DFT results

When neutral antisite Rh on the Mo sublattice in MoRh (R-3m) (-1% equibiaxial strain in (0001) ∥ cubic {111}, supercell size: 32 atoms, μ at the Mo-rich limit) is calculated with GGA-PBEsol, the energy of formation is -0.41 eV.
We ran GGA-PBEsol on CoNiGeSi(001) (P21) (slab thickness = 4.5 Å) and found that its average distance from each atom to its closest neighbor is 2.319 angstrom, its film thickness t from the outermost nuclear positions is 3.225 angstrom and its minimum nearest-neighbour distance is 2.272 angstrom.
We ran r²SCAN on M'-LuTaO4 (P2/c) and found that its hole effective mass (harmonic mean over directions) is 2.004 mₑ.
We ran r²SCAN+D3(BJ) on Mo-site Sc (site 2 of 4) in Mo4S3Se5 (P3m1) (on 1 of 12 sublattice sites) (remark: doubtful) and found that its net spin magnetization integrated over the cell is 0.153 μ_B and its highest spin magnetic moment among all atomic sites is 0.058 μ_B.
We ran MACE-MPA-0 (machine-learned potential) on Fe3Co2Ni7 (P2/m) and found that its volume is 11.2 Å3/atom.
We ran GGA-PBEsol on a neutral Ga-site vacancy (site 2 of 2) in ScGa2AlO6 (R3) (40-atom cell, chemical potentials of the pure elements) and found that its energy of formation is 8.69 eV.
When SnSi3Ge2C2 (Cm) is calculated with r²SCAN (remark: doubtful: the cell and its end members may not have kept one structure), the excess enthalpy over a mechanical mixture of Cm SnSi3Ge4 and Cm SnSi3C4 is 24.57 meV per atom.
We ran GGA-PBE on neutral antisite Al on the In sublattice in InAlN2 (R3m) (28-atom supercell) and found that its mean radial displacement of the defect's first coordination shell (positive outward) is -0.211 angstrom and its maximum displacement of a host atom from its unrelaxed position is 0.232 angstrom.
We ran GGA-PBEsol on a neutral As-site vacancy in a sheet of GeAsSe (24-atom supercell) and found that its computed largest E_g near the Fermi energy is 0.788 eV and its computed E_LUMO − E_HOMO is 0.000 eV.
When the (110) surface of fluorite-type Al2Cu (Fm-3m) (8.1 Å film) is calculated with DFT-LDA, the electron work function is 4.69 eV.
When YSc2In2N5(100) (C2/m) (slab thickness = 9.4 Å) is calculated with SevenNet-l3i5+D3(BJ) (machine-learned potential), the E_surf is 2.12 J m⁻².
We ran WC on Sb substituting for Sn in Cu2ZnSnS4 (I-4) (1 in 4) (remark: doubtful: it includes the strain energy of another functional's geometry) and found that its substitution energy is 1.24 eV.
We ran MACE-MPA-0 (machine-learned potential) on Cu2MnSn(001) (Cmcm) (slab thickness = 8.6 Å) and found that its E_surf is 0.94 J m⁻².
When In2GaP2As(100) (Imm2) (slab thickness = 8.3 Å) is calculated with GLLB-SC, the computed energy gap is 2.23 eV.
When Co-site Mn in CoNiB (Ima2) (25% Mn doping) is calculated with r²SCAN, the lattice parameter a is 4.228 angstrom, the lattice constant b is 5.013 angstrom, the length of lattice vector c is 4.981 angstrom, the average distance from the impurity site to the 15 nearest atoms is 2.494 angstrom and the volume change per atom is 2.499 %.
When a sheet of WS3 (P4/ncc) (2 layers) is calculated with HSE, the computed energy gap is 1.63 eV.
When half-Heusler TiCoSb (F-43m) is calculated with GW (G₀W₀@PBE), the computed energy gap is 1.38 eV.
We ran GGA-PBE on alpha-NaFeO2 (R-3m) (remark: not the ground state) and found that its DOS within ~0.4 eV of E_F is 0.451 states/eV per atom, its electron spin polarization in an energy window around E_F is -1.75 % and its highest spin magnetic moment among all atomic sites is 3.822 μ_B. As measured, NaFeO2 (β, Pna21) has an ordered moment of 4.2 μB (for Fe, 290 K).
When PbSn3O4 (Amm2) is calculated with optB86b-vdW (remark: doubtful: the gap is so narrow that the bands may be inverted), the hole effective mass (harmonic mean over directions) is 1.683 mₑ.
We ran PET-OMAD-S (machine-learned potential) on Cd-site Li in CdB4Sn (Pmmm) (on 1 of 4 sublattice sites) and found that its substitution energy is -1.80 eV.
We ran GGA-PBEsol on a neutral Al-site vacancy in LuReNiAl (F-43m) (32-atom supercell) and found that its DOS within ~0.4 eV of E_F is 0.909 states/eV per atom.
We ran optB88-vdW on Sc3In2GaN6 (C2/m) (remark: doubtful: it includes the strain energy of another functional's geometry) and found that its excess enthalpy over a mechanical mixture of R-3m ScInN2 and R-3m ScGaN2 is 19.48 meV per atom.
When a neutral S-site vacancy (site 2 of 3) in Sn2S3Te (P3m1) (24-atom cell, chemical potentials of the pure elements) is calculated with PBE+D3 (remark: doubtful: it includes the strain energy of another functional's geometry), the energy of formation is 1.61 eV.
When an isolated sheet of HfVSe4 (P2/m) (layer count 2) is calculated with r²SCAN+rVV10, the DOS within ~0.2 eV of E_F is 0.313 states/eV per atom, the electron spin polarization in an energy window around E_F is 68.14 % and the highest spin magnetic moment among all atomic sites is 1.458 μ_B.